Ag2AlBSe4 in I-4 by r2SCAN, of the electrons alone, at long wavelengths => linear birefringence 0.094, index of refraction 2.656
InHg in R$\bar{3}$m, rhombohedral by r2SCAN => Allen-Dynes logarithmic average frequency ω$_{ln}$ calculated with the r2SCAN functional 3.6 meV, defect-free London length λ$_{L}$ with the r2SCAN functional 33 nm, ξ$_{clean}$ (r²SCAN) 162 nm, relative spread of the superconducting gap Δ$_{k}$ across the Fermi surface in r2SCAN 31 %, r2SCAN-calculated λ × mean-squared phonon energy 46 meV²
Ag$_{4}$Y in I4/m, tetragonal by r2SCAN => lowest plasma frequency ω$_{p}$ along any direction 4.38 eV, maximum plasma frequency over all directions 4.76 eV, square root of the Fermi-surface average of v_F² 6.50 10⁵ m/s, ρλ 17.2 10⁻¹⁶ Ω m², resistivity–mean free path product along the most favorable axis 15.1 10⁻¹⁶ Ω m², ρ × λ (worst-case axis) 18.6 10⁻¹⁶ Ω m²
Al$_{3}$ZnCa$_{2}$ in R$\bar{3}$m, rhombohedral by r2SCAN, from the optical spectrum => intraband plasma frequency 6.04 eV